DFT-r2SCAN predicts that an In atom (neighbours O at 2.05, 2.10, 2.16, 2.20 and 2.30 Å; nearest metal Zn at 3.02 Å) in amorphous InGaZnO4 cooled from the melt at 3 K/ps (quenched, defect-free, sample ID 8) (remark: not checked against measurements; a learned potential made the glass) has an initial-state contribution to the In 1s binding energy shift from the average over In atoms in the defect-free film of 0.42 eV.
DFT-r2SCAN predicts that an In atom (bonded to 5 O and 1 H; to 6 O without the defect; 2.36 Å from the defect) at an O vacancy holding two H (charge +2; as one H on metal and a hydroxyl; the missing O was bonded to 3 In and 1 Zn; nearest metals Zn at 1.8 Å, In at 2.1 Å, In at 2.4 Å, In at 2.4 Å and Ga at 3.8 Å) in amorphous multicomponent oxide with In, Ga and Zn cations in a mole ratio of 2:1:1 (remark: not checked against measurements; a learned potential made the glass; without the cell's charged background, about 0.2 eV higher per unit of positive charge; with the core hole its sign may differ) has an initial-state contribution to the In 1s binding energy shift from the average over In atoms in the defect-free film of 0.60 eV and a defect-induced initial-state shift in the In 1s binding energy of the same atom of 0.46 eV.